First-principles data

Q: What does RPBE give for one adsorbed cobalt atom at a step with a triangular microfacet (B type) on the (111) surface of iridium (remark: the same calculation in r2SCAN+rVV10 missed its lab check on metal adatoms)?
A: The ΔE_ads at the bottom of the step, from the free atom (negative for exothermic adsorption) is -4.083 eV.

Q: What does r2SCAN+rVV10 give for a free-standing (010) film of 6 cation layers cut from non-polar orthorhombic (Pbcn) Hf0.5Zr0.5O2 (indexed on a 4.9 × 5.7 × 5.2 Å cell, Hf and Zr in alternate planes, with 2 H2O taken up on each face per 26 Å² cell) (remark: not checked against measurements; the bare film is only metastable; it may have no barrier to the lower form; sensitive to the arrangement of H; only metastable)?
A: The change in ionization potential relative to the bare film (from the bulk VBM, averaged over both surfaces) is -1.30 eV.

Q: What does HISS give for Pt on Zr's site in monoclinic ZrO2 (P21/c) (net spin 1 μB at charge -3 and 0 μB at charge -4, in a metastable form at charge -3) (remark: it has rearranged away from the named sites; one charge is never the lowest (negative U); such values missed their lab check)?
A: The vertical optical emission energy, conduction band to defect, charge -3 before capture is 0.19 eV and the E_abs for electron photoemission to the conduction band from q = -4 (vertical) is 3.07 eV.

Q: What does rev-vdW-DF2 give for the reaction Ni(CH2CHCH2)2* → Ni(CH2CHCH2)* + CH2CHCH2* on Ni-terminated δ-Ni2Si(100) (axes b < a < c) precovered with 13.4 Si per nm² (1.05 nm² cell) (remark: the surface itself rearranges)?
A: The TS Ni···C distance (bond cleavage) is 2.87 angstrom, the ν‡ (magnitude of the imaginary frequency, fixed slab) is 24 cm^-1, the net QTAIM charge on the adsorbate in the transition state is -1.35 e and the ΔE_ZPE‡ for the forward reaction is -0.02 eV.

Q: What does optB88-vdW//rev-vdW-DF2 give for the reaction Ni(PF3)4(g) + 1/2 [Al(N(CH3)2)3]2(g) → NiAl(s) + 4 PF3(g) + 3 CH3NCH2(g) + 3/2 H2(g) (remark: this method missed its lab check, putting depositions too far uphill)?
A: The Gibbs free energy of reaction at 200 °C and 1 bar partial pressure of each gas is -0.01 eV.

Task: estimate the r2SCAN+rVV10 + transition-state theory with a kT/h prefactor result for a normal Si–O bond near the interface of SiO2 on Si0.5Ge0.5(001) with its lattice strained to that of Si (0.6 Å into the Si0.5Ge0.5 from interface 1, total charge 0, reaction: Si-O + HF → Si-F + H-O) (remark: one path at one site in one model; not checked against measurements).
Answer: log10 of the forward rate constant (s⁻¹) from the ZPE-corrected barrier at 125 °C 0.5, log10 of the forward rate constant (s⁻¹) from the ZPE-corrected barrier at 400 °C 5.8, log10 of the reverse-reaction rate per second with zero-point vibrational energy correction, 125 °C 8.5 and log10 of the reverse-reaction rate per second with zero-point vibrational energy correction, 400 °C 10.5

Task: estimate the r2SCAN+rVV10 result for the band of the antisymmetric Al-N stretch of N bonded to three Al and Hf (the 3rd highest in wavenumber of 3 such; one mode per cell) at the reacting site after the step Hf(NMe2)4 → Hf(NMe2)3* + NMe2* on AlN(10-10), clean surface (slab model with a cell area of 0.9 nm²) (remark: the product may have lower forms).
Answer: harmonic vibrational frequency 679 cm^-1 and harmonic frequency with H replaced by D 679 cm^-1

Task: estimate the PW6B95-D3(BJ)//ωB97X-D3(BJ) result for the gas-phase oxidative addition Ru(tmm)(CO)2 + SiHCl3 → RuH(SiCl3)(tmm)(CO)2 (tmm: trimethylenemethane) (remark: the same calculation in ωB97M-V missed its lab check on transition metals' reaction enthalpies; a species has a lower, rearranged form; the bond is only partly broken in the product).
Answer: H(products) − H(reactants) at 298 K -119.2 kJ/mol

Task: estimate the r2SCAN ΔSCF on r2SCAN+rVV10 geometries result for an O atom (bonded to H and P; accepting an H bond from O, donating an H bond to O) of intact adsorbed BuPO3H2 on amorphous Al2O3 with 7.2 OH per nm² (coverage 0.45 per nm²) (remark: not checked against measurements; one small patch, and a learned potential made the glass; the surface is metastable, as it has a lower form).
Answer: core-level O 1s binding-energy shift (relative to O bonded to H and P in gaseous BuPO3H2) -1.06 eV, initial-state part of the O 1s shift (relative to O bonded to H and P in gaseous BuPO3H2) 0.27 eV and final-state (screening) part of the O 1s shift (relative to O bonded to H and P in gaseous BuPO3H2) -1.33 eV

Task: estimate the BEEF-vdW on rescaled rev-vdW-DF2 geometries result for Pd in place of one Al atom in the top plane of the Al-terminated Al3Ta(110) surface (remark: the same calculation in rev-vdW-DF2 missed its lab check on pure metals).
Answer: substitution energy E_sub (Pd on the Al site, elemental solid reference states) -0.34 eV and segregation energy E_seg with respect to the same type of site at a depth of 5.3 Å (negative if this site is favoured) -0.18 eV

Q: What does HSE06 on r2SCAN geometries give for an O atom (bonded to 2 Ga and 2 Zn; 3.90 Å from the defect) at interstitial H (charge +1; as a hydroxyl; nearest metals Zn at 2.5 Å, Ga at 2.5 Å, Zn at 2.5 Å, Zn at 2.6 Å and Zn at 2.7 Å) in amorphous gallium zinc oxide with an atomic Ga:Zn ratio of 1:5 (remark: such values missed their lab check; a learned potential made the glass; the sign means little, as η is near 1)?
A: The NQCC C_Q for ¹⁷O is 2.93 MHz.

Q: What does B3LYP-D4/C-PCM give for the first intermediate in the aqueous cleavage of the Si-C bond of Si(OH)3-CH3 (a cluster model of a low-k organosilicate) by acid hydrolysis with H3O⁺ (1 further explicit water, etchant at 1 mol/L, dissociative path; at this point: with the bond broken and nothing in its place)?
A: The interatomic distance r(Si-C) for the bond to the departing group is 2.689 angstrom.

Task: estimate the r2SCAN+rVV10 result for the reaction Zn(OCH3)* + F* → ZnF(OCH3)(g) at the added Zn atom (originally bonded to 5 F) on (110) ZnF2 with one additional ZnF2 unit (in-plane supercell area: 1.65 nm2) (remark: not checked against measurements).
Answer: energy required for desorption of the etch product 2.84 eV

Q: What does DD-PBE0 on HSE06 geometries give for zirconium replacing lanthanum complexed with interstitial hydrogen (Zr_La–H_i) in A-lanthanum oxide (q = +1, S = 1/2, approximately C1 symmetry) (remark: this charge is never the stable one)?
A: The sum of H atomic spin populations is 0.34 electrons, the sum of La atomic spin populations is 0.10 electrons, the sum of O atomic spin populations is 0.27 electrons and the sum of Zr atomic spin populations is 0.28 electrons.

Q: What does DFT-r2SCAN give for near-interfacial V_O defect with one F atom added, a-La2O3 on a-SiO2 (6.1 Å into the a-La2O3 from interface 1) (remark: one site in one model; a nearby site is lower; a lower state of another sort isn't counted; a lower structure may be missing; includes a wider rearrangement of the stack; not checked against measurements)?
A: The energy required to remove the F atom to a free neutral atom at fixed defect charge +2 is 4.93 eV and the F binding energy with EF at midgap of a-La2O3 (free-atom reference, positive = bound) is 6.47 eV.

Task: estimate the DFT-r2SCAN result for Mg on Ga's site next to interstitial Be in wurtzite GaN (P63mc) (charge +1, Cs symmetry, local vibrational mode: the 5th highest of 8, in a phonon gap) (remark: its lab check passed, but had no case like this).
Answer: change in harmonic vibrational frequency upon ¹⁵N labeling of one ¹⁴N located 1.71 Å from the Be of the defect -6.9 cm^-1